Formula; Functional; Remark; Valence band offset of CuAlSe₂ with respect to AgAlS₂ [eV]; Conduction band offset of CuAlSe₂ with respect to AgAlS₂ [eV]
CuAlSe₂(103) (I4̄2d) grown on AgAlS₂(103) (I4̄2d), fit 2; HSE06; not checked against measurements; 1.08; 0.20